Crystal; Symmetry; Theory; Result
B2PN; Cm; SevenNet-0+D3(BJ) (machine-learned potential); bulk modulus 150 GPa
CdSnSiGeO7; P1; r2SCAN; m_e* 0.32 m_e